DFT results

Ca2BiO2(AsO4) [Cmc2_1] / DFT-r2SCAN (remark: signs depend on the cell's orientation) / r13 (electronic contribution) 0.26 pm/V / r23 (electronic contribution) 0.12 pm/V / r51 (electronic contribution) 0.22 pm/V / r33 (electronic contribution) -0.23 pm/V / r42 (electronic contribution) 0.10 pm/V
AgCd2GaO4 [I-42m] / r2SCAN + SOC (remark: The undoped crystal's own electrons and holes change the coefficient by 10 μV/K or more up to 10²⁰ per cm³ at 300 K, up to 10²¹ at 600 K and up to 10²¹ at 900 K, and the second set's often at heavier doping and lower temperature too. Those values, of which some even have their sign reversed, hang on the overlap, and on giving electrons and holes the same relaxation time. r2SCAN can close a real gap. HSE06 gives these bands a gap of 1.07 eV) / Seebeck coefficient S (undoped, DOS scattering, 300 K) -39 μV/K / Seebeck coefficient S (undoped, DOS scattering, 600 K) -37 μV/K / Seebeck coefficient S (undoped, DOS scattering, 900 K) -38 μV/K
BaB4O7 [Pmn2_1] / DFT-r2SCAN / per-axis rms displacement of Ba atoms from equilibrium at 298 K 0.068 angstrom / per-axis rms displacement of B atoms from equilibrium at 298 K 0.059 angstrom / per-axis rms displacement of O atoms from equilibrium at 298 K 0.063 angstrom
Zn2SiTe4 [I-42m], electrons / r2SCAN + SOC / Seebeck coefficient S at T = 600 K and doping concentration 1e+18 cm⁻³ -528 μV/K / Seebeck coefficient S at T = 600 K and doping concentration 1e+19 cm⁻³ -333 μV/K / Seebeck coefficient S at T = 600 K and doping concentration 1e+20 cm⁻³ -162 μV/K / Seebeck coefficient S at T = 600 K and doping concentration 1e+21 cm⁻³ -80 μV/K
C10H8AgN3O2 [P2/c], holes / r2SCAN + SOC (remark: The undoped crystal's own electrons and holes change the coefficient by 10 μV/K or more up to 10¹⁹ per cm³ at 900 K, and the second set's often at heavier doping and lower temperature too. Those values hang on the gap, and on giving electrons and holes the same relaxation time. r2SCAN usually makes a gap too narrow. HSE06 gives these bands a gap of 2.16 eV) / Seebeck coefficient S at T = 300 K and doping concentration 1e+18 cm⁻³ 681 μV/K / Seebeck coefficient S at T = 300 K and doping concentration 1e+19 cm⁻³ 482 μV/K / Seebeck coefficient S at T = 300 K and doping concentration 1e+20 cm⁻³ 286 μV/K / Seebeck coefficient S at T = 300 K and doping concentration 1e+21 cm⁻³ 103 μV/K
Be2TeSe [I-42d] / DFT-r2SCAN / orientation-averaged linear CTE (1000 K) 10.5 10⁻⁶/K / orientation-averaged linear CTE (1300 K) 10.6 10⁻⁶/K
Cu2ZrTeSe2 [C2/m] / DFT-r2SCAN / maximum polar LO phonon wavenumber 279 cm-1
Y4C7 [P2_1/c] / HSE06 + SOC / intrinsic carrier concentration ni at T = 600 K 1.2e+15 cm^-3 / intrinsic carrier concentration ni at T = 900 K 1.3e+17 cm^-3
olivine-type NaLuGeO4 / DFT-r2SCAN / dimensionless Fröhlich coupling strength for electrons 1.96 / polaronic binding energy of a conduction electron 127 meV / electron effective mass including polaronic renormalisation 0.61 mₑ / hole polaron coupling constant (Froehlich alpha) 6.95 / effective LO phonon energy ħω_LO 63 meV
SrSn4(PO4)6 [R-3] / DFT-r2SCAN (remark: without LO-TO splitting) / top zone-centre optical mode 1220 cm-1
SrMn4O8 [C2/m], at 600 K / r2SCAN+U / frequency at 50% cumulative lattice thermal conductivity for 100 nm grains 149 cm-1 / frequency at 90% cumulative lattice thermal conductivity for 100 nm grains 370 cm-1
PtS [P4_2/m], at 300 kelvin / DFT-r2SCAN / cubic-to-harmonic force ratio in percent at classical thermal displacements 12 / four-phonon share of heat-carrying phonon scattering in per cent 17 / wave-like tunneling share of κL in percent 0.00